DFT results

At the the study of a defect (r2SCAN+rVV10, against HSE06's band edges) level, Hᵢ in ordered GeSe₀.₇₅S₀.₂₅ (Pm, no. 6) shows a defect's formation energy in mid-gap, under the growth that favours it of 1.34 eV. At the the study of a defect (r2SCAN+rVV10, against HSE06's band edges) level, Hᵢ in Sn₂TeI₂ (R-3m, no. 166) shows a defect's formation energy in mid-gap, under the growth that favours it of 1.50 eV. At the the study of a defect (r2SCAN, against HSE06's band edges) level, Cu_Zn in ZnAlPS (Pna2₁, no. 33) shows a defect's formation energy in mid-gap, under the growth that favours it of 0.37 eV. According to the study of a defect (r2SCAN, against HSE06's band edges), N on O's site in TaBO4 (I41/amd) has a defect's formation energy in mid-gap, under the growth that favours it of 2.07 eV. According to the study of a defect (r2SCAN, against HSE06's band edges, with one trapped carrier's self-interaction removed), B on Si's site in AgInSiSe4 (I-4) has a defect's formation energy in mid-gap, under the growth that favours it of 0.50 eV. According to the study of a defect (r2SCAN+rVV10, against HSE06's band edges), Hᵢ in Zn₄GeTe₅ (P3m1, no. 156) has a defect's formation energy in mid-gap, under the growth that favours it of 1.50 eV. According to the study of a defect (r2SCAN, against HSE06's band edges), Hf_Ta in sulvanite-type copper tantalum sulfide has a defect's formation energy in mid-gap, under the growth that favours it of 0.52 eV. At the the study of a defect (r2SCAN, against HSE06's band edges) level, P on S's site in MgZnS2 (Pna21) shows a defect's formation energy in mid-gap, under the growth that favours it of 1.27 eV. At the the study of a defect (r2SCAN, against HSE06's band edges) level, Hᵢ in BaCu₂Se₂ (Pnma, no. 62) shows a defect's formation energy in mid-gap, under the growth that favours it of 1.91 eV. According to the study of a defect (r2SCAN, against HSE06's band edges), N_O in LaAg₃O₆ (P2₁/m, no. 11) has a defect's formation energy in mid-gap, under the growth that favours it of 2.77 eV. At the the study of a defect (r2SCAN, against HSE06's band edges, with one trapped carrier's self-interaction removed) level, Mg_Al in InAlS₃ (P6₁, no. 169) shows a defect's formation energy in mid-gap, under the growth that favours it of 0.82 eV. At the the study of a defect (r2SCAN, against HSE06's band edges) level, P_S in Li₃Mg₂Zn₇In₃Se₂S₁₃ (P1, no. 1) shows a defect's formation energy in mid-gap, under the growth that favours it of 0.35 eV. According to the study of a defect (r2SCAN, against HSE06's band edges), Hᵢ in potassium germanium bromide (Pnma, no. 62) has a defect's formation energy in mid-gap, under the growth that favours it of 0.48 eV. According to the study of a defect (r2SCAN+rVV10, against HSE06's band edges), Hᵢ in ScGaTe₃ (Cmc2₁, no. 36) has a defect's formation energy in mid-gap, under the growth that favours it of 1.53 eV. According to the study of a defect (r2SCAN, against HSE06's band edges), N_O in Ba₂PbUO₆ (P2₁/c, no. 14) has a defect's formation energy in mid-gap, under the growth that favours it of 2.72 eV. At the the study of a defect (r2SCAN, against HSE06's band edges) level, Be_Al in ScIn₅GaAl₅TeS₁₇ (P1, no. 1) shows a defect's formation energy in mid-gap, under the growth that favours it of 0.85 eV. At the the study of a defect (r2SCAN, against HSE06's band edges) level, Al_Si in AgInSiS₄ (I-4, no. 82) shows a defect's formation energy in mid-gap, under the growth that favours it of 0.31 eV. According to the study of a defect (r2SCAN+rVV10, against HSE06's band edges), Va_Te in BaLa₂Te₄ (I-42d, no. 122) has a defect's formation energy in mid-gap, under the growth that favours it of 0.36 eV. At the the study of a defect (r2SCAN, against HSE06's band edges) level, Ni_Sn in MgAl₂SnN₄ (Pc, no. 7) shows a defect's formation energy in mid-gap, under the growth that favours it of 3.57 eV. According to the study of a defect (r2SCAN, against HSE06's band edges), Pb_Bi in BaBi₂S₄ (Pnma, no. 62) has a defect's formation energy in mid-gap, under the growth that favours it of 0.10 eV. According to the study of a defect (r2SCAN+rVV10, against HSE06's band edges, with one trapped carrier's self-interaction removed), Ga on Ge's site in Ge2O3 (R-3) has a defect's formation energy in mid-gap, under the growth that favours it of -0.23 eV. At the the study of a defect (r2SCAN, against HSE06's band edges) level, interstitial F in Sc2WO6 (P2/c) shows a defect's formation energy in mid-gap, under the growth that favours it of 2.54 eV and a mid-gap cost of interstitial F from its element of -0.51 eV. According to the study of a defect (r2SCAN+rVV10, against HSE06's band edges, with one trapped carrier's self-interaction removed), Be_B in CdAlBS₄ (I-4, no. 82) has a defect's formation energy in mid-gap, under the growth that favours it of 0.42 eV. At the the study of a defect (r2SCAN+rVV10, against HSE06's band edges, with one trapped carrier's self-interaction removed) level, Te_I in RbLi₄AsI₂ (P4/mmm, no. 123) shows a defect's formation energy in mid-gap, under the growth that favours it of 0.04 eV.